Computed values

According to r2SCAN, CaLa<sub>2</sub>Zn (P4/mmm) (ε<sub>biax</sub> = +1.6% in the (100) plane) has a mean density of states in a window of roughly ±0.2 eV centred on E<sub>F</sub> of 1.092 states/eV per atom, a Fermi-surface average of v<sub>F</sub> of 2.589 10⁵ m/s, a total energy per atom referenced to zero strain of 2.185 meV atom⁻¹ and an average of the two in-plane principal stresses (tension taken as positive) of 0.632 GPa. At the LDA level, Cd<sub>4</sub>SnSe<sub>5</sub> (I4/mmm) ([110] axis strained uniaxially by -2%) shows a mean density of states in a window of roughly ±0.2 eV centred on E<sub>F</sub> of 0.188 states/eV per atom, a total energy per atom referenced to zero strain of 2.938 meV atom⁻¹ and a uniaxial stress σ (positive in tension) of -2.292 GPa.